First-principles data

[DFT (PBEsol)] tetragonal Al3Cu3NbMo in P4mm: bulk modulus = 152 GPa
[PET-MAD-S 1.6 (machine-learned potential)] rhombohedral GaTi2C in R-3m: C44 = 91.03 GPa, νH = 0.212, longitudinal wave velocity of the polycrystalline aggregate = 7.081 km s⁻¹, S-wave velocity of the polycrystalline material = 4.280 km s⁻¹, θD from elastic constants = 589.7 K
[PBEsol+DMFT] Ca2NbO3 in C2/m: maximum long-time d-shell magnetic moment in the paramagnetic phase = 0.256 Bohr magnetons, max. instantaneous d moment = 1.626 Bohr magnetons, ratio of the quasiparticle effective mass to the band mass = 1.307
[WC] rhombohedral BiK2LiBr6 in R3 (remark: without LO-TO splitting): maximum zone-center phonon frequency (no LO-TO splitting) = 235 cm^-1